First-principles data

[PET-OMAD-S (machine-learned potential)] ordered Sc0.5Al0.5N in C2/m (remark: doubtful: the cell and its end members may not have kept one structure): energy relative to the composition-weighted average of AlN and ScN in their P63mc forms = 114.8 meV atom⁻¹